First-principles data

According to rev-vdW-DF2, hexagonal GST-124 (space group No. 166) (cell parameters taken from SnSb₂Te₄) has a calculated Eg of 0.3 eV.
At the optB88-vdW level, SnCdO₂ (space group No. 99) (cell parameters taken from SnZnO₂) shows a calculated Eg of 0.5 eV.
According to r2SCAN, half-Heusler NbCoSb (space group No. 216) has a calculated Eg of 0.0 eV.
At the HSE06@PBE level, CaGa₂P₂ (space group No. 194) (at 1 gigapascals) shows a calculated Eg of 0.8 eV.
According to GW (G₀W₀@PBE), orthorhombic germanium(II) sulfide has a calculated Eg of 1.4 eV. Experimentally, it has a band gap of 1.6 eV.
According to PBEsol, vanadium(II) selenide (space group No. 63) (at 2 gigapascals) has a calculated Eg of 0.2 eV.
At the PBE level, Co₂NiSi₆ (space group No. 139) ([110] axis strained uniaxially by -1%) shows a calculated Eg of 0.0 eV.
According to GLLB-SC, a two-dimensional structure of Hf₂ZrS₄Se₂ (uniaxial ε = +0.8% along the shortest lattice translation) has a calculated Eg of 2.0 eV.
According to r2SCAN, HfZrTi₂Se₈ (space group No. 25) (-2% (001) biaxial strain) has a calculated Eg of 0.0 eV.
At the PBE+D3(BJ) level, AgCuO (space group No. 63) (-3% (100) biaxial strain) shows a calculated Eg of 0.7 eV.
According to LDA, W₃MoO₁₂ (space group No. 107) ([110] axis strained uniaxially by -1.6%) has a calculated Eg of 0.2 eV.
According to PBE, CdZnO₂ (space group No. 26) ([001] axis strained uniaxially by +3%) (remark: doubtful: the gap is so narrow that the bands may be crossed or inverted) has a calculated Eg of 0.1 eV.
According to HSE06, cinnabar-type mercury(II) selenide has a calculated Eg of 1.2 eV. Experimentally, HgSe (F-43m) has a band gap of 0.0 eV (zero-gap material).
At the SCAN level, R-phase bismuth iron oxide (-3% (0001) biaxial strain) (remark: not the ground state) shows a calculated Eg of 0.0 eV.
According to PBE, TaCr₃Si₄ (space group No. 146) ([0001] axis strained uniaxially by +3%) has a calculated Eg of 0.0 eV.
At the WC level, a two-dimensional structure of Bi₄Te₃Se₃ (+2.25% in-plane biaxial strain) shows a calculated Eg of 0.6 eV.